Compound, Space group, System, Theory, Mean atomic volume [Å3/atom]
Zr2Mn2GaGeC2, P-6m2, 1 + 1 superlattice, GGA-PBEsol, 13.4
Hf6FeSe2, P-62m, -, rVV10, 19.3